| Crystal | Symmetry | System | Functional | Remark | Result |
|---|---|---|---|---|---|
| otherwise adsorbate-free Si(001)-(2×1) | - | reaction SbH* → Sb* + H* (decomposition of an adsorbed fragment; the group's H moves to a surface Si atom that is two bonds from its site) bridging the two atoms of one dimer (Si and Si), slab model with a 2.36 nm² lateral cell | transition-state theory on rev-vdW-DF2//r²SCAN+rVV10 | r2SCAN+rVV10 missed its lab check on barriers | log10 of the rate constant in s⁻¹ at 400 °C 10.3; log10 of the rate constant in s⁻¹ at 600 °C 10.9; log10 of the rate constant in s⁻¹ at 800 °C 11.2; log10 of the rate constant in s⁻¹ at 1000 °C 11.5 |
| amorphous SiO2 with 4.1 OH per nm² | - | reaction O-H* + HfCp(NMe2)3 → O-Hf(C5H5)(NMe2)2* + HNMe2 (HfCp(NMe2)3 = (cyclopentadienyl)tris(dimethylamido)hafnium) at a full inhibitor layer of butyltrihydroxysilane (bound by Si(nBu)(OH)3 + H* → SiC4H11O2* + H2O; 2.8 per nm²), less one molecule per cell,, 1.45 nm² cell, gas at 10 Pa | transition-state theory on optB88-vdW//r²SCAN+rVV10 | not checked against measurements; one patch of a glass that a learned potential made; the slab has a lower form; with estimated vibrations | log10 of the net rate per site in s⁻¹ at 150 °C, ignoring competing reactions 4.1; log10 of the net rate per site in s⁻¹ at 250 °C, ignoring competing reactions 4.1; log10 of the net rate per site in s⁻¹ at 350 °C, ignoring competing reactions 4.0 |
| first transition state in the aqueous cleavage of the Si-O bond of Si(OH)3-OZr(OH)3 (a cluster model of a silicate of Zr) by HF with H3O⁺ | - | 3 further explicit waters, etchant at 1 mol/L, its parts already together, associative path; at this point: Si-F forms | ωB97M-V/SMD//B3LYP-D4 | - | Si-O Wiberg bond order (bond to the leaving group) 0.72; intrinsic atomic orbital (IAO) charge on the Si center 1.90 e; net atomic charge of the leaving O from IAO population analysis -0.88 e; Wiberg index of the developing Si···F bond 0.23 |
| a single Ru adatom on two layers of pseudomorphic Pt on Ru(0001) | - | - | RPBE | not checked against measurements; the adatom is metastable, as it's lower once it enters or rearranges the surface; the added element's arrangement is assumed | surface migration energy by the hopping mechanism, easiest direction 0.164 eV |
| a 4-atom Au cluster on monolayer h-BN | - | lowest heaped or upright form | r²SCAN+rVV10 | - | shortest Au-Au bond length in the cluster 2.51 Å; minimum distance to surface N atoms 2.22 Å; Q_Bader of the cluster -0.14 e; net Hirshfeld spin moment of the cluster 0.0 Bohr magnetons; cluster–support adhesion energy, E_adh (gas-phase cluster fixed in the adsorbed geometry as reference, positive for binding) 1.63 eV |
| gaseous TaO(OH)2 | - | name: dihydroxooxotantalum | ωB97X-D3(BJ) | - | zero point energy (ZPE) 0.780 eV; lowest harmonic vibrational frequency 61 cm⁻¹; harmonic wavenumber of the highest-frequency mode 3959 cm⁻¹ |
| CH₃CH₂CH₂C* ⟶ CH₃CH₂CHC* + H* at the Al-terminated (110) facet of γ-phase TiAl | - | - | optB88-vdW//rev-vdW-DF2 | not checked against measurements | ΔrE for separately adsorbed species -0.05 eV |
| F⁻ attack on a Si(OSiH₃)F₂-OSiH₃ cluster representing SiO₂ with Si–O bond rupture in aqueous medium | - | associative attack at 1 molar etchant, with 3 more water molecules included explicitly | r²SCAN-D4/SMD//B3LYP-D4 | this method missed its lab check | free energy of the Si–O bond-breaking transition state TS4 relative to the isolated reactants at 25 °C 28.3 kJ/mol; Gibbs free energy of the product complex relative to the separated reactants at 25 °C -2.2 kJ/mol |
| carbon (C) | #227 | Cu at a substitutional site, charge -2, spin 1/2, about Cs symmetry, nucleus: C with 4 C at 1.53 to 1.55 Å, 3.87 Å from the atom with the most spin, mean of 2 alike | PBEsol on HSE06 geometries | - | isotropic ¹³C hyperfine coupling constant 17.8 MHz; axial component b of the carbon-13 hyperfine tensor (A∥ = a + 2b) 1.75 MHz; Voronoi spin population of the atom 0.014 electrons |
| gaseous WCl5(NEtMe) | - | name: pentachloro(ethylmethylamido)tungsten | binary-encounter-Bethe (BEB) theory on Hartree-Fock orbitals with an ωB97M-V threshold | not checked against measurements; Hartree-Fock's electronic state may differ from DFT's | Maxwell-averaged electron ionisation rate coefficient ⟨σv⟩ at Te = 2 eV 4.4e-16 m³/s; Maxwell-averaged electron ionisation rate coefficient ⟨σv⟩ at Te = 3 eV 4.3e-15 m³/s; Maxwell-averaged electron ionisation rate coefficient ⟨σv⟩ at Te = 5 eV 3.2e-14 m³/s; Maxwell-averaged electron ionisation rate coefficient ⟨σv⟩ at Te = 10 eV 1.8e-13 m³/s |
| Σ11 (110)/(-7 -7 12)[1-10] asymmetric tilt grain boundary in bcc W | - | - | LAK + Landauer transport | the same calculation in r2SCAN missed its lab check | specific resistance (resistance × area) 2.68 fΩ m²; average probability that an electron coming from the (110) grain is reflected 64.8 %; average probability that an electron coming from the (7̄ 7̄ 12) grain is reflected 66.4 %; Landauer–Büttiker conductance per unit area 0.2451 ×10¹⁵ S/m² |
| hydrogen-covered germanium (111) | - | band of the bend of GeH bonded to three Ge (2 modes per cell) at the reacting site before the step AsH3(g) + H* → AsH2* + H2(g) (at a surface Ge atom), computational cell 1.2 nm² in area | r²SCAN+rVV10 | - | intensity-weighted ⟨ν̃_harm⟩ 571 cm⁻¹; harmonic frequency of the deuterated isotopologue (D replacing H) 407 cm⁻¹ |